Calculated properties

Q: What does r²SCAN give for GaVO4 (P2/c)?
A: The magnetization M is 0.00 Bohr magnetons per atom.

Q: What does r²SCAN give for Sc5SbSe4 (C2/m)?
A: The magnetization M is 0.00 Bohr magnetons per atom.